DFT results

Sn0.25Ir0.75O2 (space group P42/mnm), random alloy / r2SCAN (remark: Its Ir was calculated without spin, though such an ion may have a moment. In our three tests the state with spin was the lower, so these values may be a wrong state's) / ΔE$_{mix}$ 42.1 meV/atom / mixing enthalpy interaction parameter 0.674 eV per shared site / calculated density 10.36 g/cm^3 / deviation from Vegard's law, (V − V$_{Vegard}$)/V$_{Vegard}$ 0.3 %